First-principles data

[ωB97X-D3(BJ)] gas-phase protolysis Cu(acac)2 + (CH3)2NNH2 → Cu(CH3N(CH3)NH)(acac) + Hacac, Hacac: acetylacetone (enol), acac: acetylacetonate: d(Cu-O) for the reacting bond of reactant 1 = 1.92 Å, Cu-O Mayer BO (reacting bond, reactant 1) = 1.16, q(Cu) (Hirshfeld, reactant 1) = 0.65 e, d(H–N) of the reacting bond in the second reactant = 1.01 Å, Mayer bond order of the second reactant's reacting hydrogen–nitrogen bond = 0.99